Within optB88-vdW//rev-vdW-DF2, H₂ on the mixed nickel/silicon-terminated NiSi (111) surface (remark: the same calculation in rev-vdW-DF2 missed its lab check) is found to have an adsorption energy E_ads (negative = bound) of -0.08 eV.
oxygen vacancy in amorphous indium–gallium oxide (In:Ga atomic ratio 1:5) (180-atom cell, configuration 6) was studied in DD-PBE0 (remark: a learned potential made the glass; not checked against measurements; corrected for the glass's own relaxation), where its +2/0 transition level depth below the conduction band edge, from the global-minimum site of each charge state equals 0.70 eV.
a 180° domain wall on the (010) plane of Pca2_1 HfO₂ (with the tetragonal pattern reversed and the polar layers in register, which is locally Pbca, strained across the polar axis by -3% along a and 0% along b) was studied in PBEsol (remark: not checked against measurements), where its domain wall formation energy per unit area equals -50.2 mJ/m², its energy barrier for rigid translation of the entire wall by one step, O crossing the cation plane equals 244.4 mJ/m² and its polarization difference across the wall, with oxygen crossing the cation plane equals 134.9 μC cm⁻².
an additional cobalt atom in the amorphous HfO₂ matrix (charge state 0, ground-state site in each structural model, averaged over models) was studied in HSE06 on r²SCAN geometries (remark: not checked against measurements; a learned potential made the glass; the glass settled further in some cells), where its dissolution energy with respect to a free Co atom equals -1.38 eV.
O/arsenene (adatom on a free-standing β-phase monolayer) was studied in rev-vdW-DF2 (remark: depends on the cell's size; not checked against measurements), where its binding energy of the free neutral atom to the sheet (positive if bound) equals 4.38 eV.
An Ir-for-Si substitution (Ir_Si) in α-quartz silicon(IV) oxide (charge 0, spin 3/2, about C1 symmetry, nucleus: Si with 4 O at 1.61 to 1.62 Å, 3.18 Å from the atom with the most spin) was studied in r²SCAN on HSE06 geometries (remark: the isotropic part lacks core polarization), where its isotropic part of the ²⁹Si hyperfine tensor equals -3.27 MHz and its anisotropic ²⁹Si hyperfine constant b (A∥ = a + 2b) equals -0.78 MHz.
Within harmonic transition-state theory on RPBE//rev-vdW-DF2, the reaction Al(N(CH3)2)(iPr-amd)* → Al(N(CH3)2)* + iPr-amd* on Al/Co-terminated CoAl(110) (iPr-amd: N,N'-diisopropylacetamidinate) (remark: the program warned about an electronic state) is found to have a log10 k_fwd (s⁻¹) at 200 °C of -3.6, a log10 k_fwd (s⁻¹) at 300 °C of -0.8, a log10 k_fwd (s⁻¹) at 400 °C of 1.2 and a log10(k_rev/s⁻¹) at 300 °C, per site at unit coverages of 7.4.
The reaction O-H* + MoO2Cl2 → O-MoO2Cl* + HCl at a full inhibitor layer of acetic acid (bound by AcOH + OH* → C2H3O2* + H2O; 3.4 per nm²) on amorphous WO₃ slab with a surface OH density of 4.1 per nm², modeling the native oxide on tungsten (1.46 nm² surface unit cell) was studied in rev-vdW-DF2//r²SCAN+rVV10 (remark: not checked against measurements; an unconfirmed saddle; one patch of a glass that a learned potential made), where its transition-state energy referenced to the reactants at infinite separation equals 0.81 eV, its reaction barrier from the adsorbed state equals 1.53 eV and its TS energy on the inhibited surface relative to that on the uninhibited surface, each at its best site equals 0.92 eV.